Simulation summary

Within r2SCAN, a (001) slab of ordered Mg0.5Zn0.5SiN2 [P21, #4] is found to have a surface energy of 2.17 J/m2.